formula & theory & γ_int [J/m^2] \\
\hline
ScRh in contact with AlN(0001) & r2SCAN & 1.95 \\